HSE06 on r2SCAN geometries gives an In atom (bonded to 5 O at 2.04 to 2.21 Å) in reduced-density amorphous InGaZnO4 (ρ = 4.75 g cm⁻³) (pristine structure from quench run 1) (remark: such values missed their lab check, which had only other elements; a learned potential made the glass) an indium-115 quadrupolar coupling C_Q of 295 MHz.